First-principles data

Sc₄InSeS₂ [P2/m] by vdW-DF3-opt2 -> mean density of states in a window of roughly ±0.4 eV centred on E_F 0.518 states/eV per atom
Nb₂B₃ [C2/c], Ti substitutional on Nb (Ti_Nb) (12-fold site), 1 in every 20 substituted by HSE06 -> mean density of states in a window of roughly ±0.4 eV centred on E_F 0.242 states/eV per atom